Computed values

Task: estimate the r²SCAN result for an O atom (bonded to 1 In, 1 Ga and 1 Zn at 1.83 to 2.17 Å) (the lower in coupling of 2 such) in InGaZnO4 with an amorphous structure (defect-free, melt-quenched sample 4) (remark: such values missed their lab check; a learned potential made the glass).
Answer: ¹⁷O quadrupolar coupling constant C_Q 3.32 MHz and EFG tensor asymmetry 0.45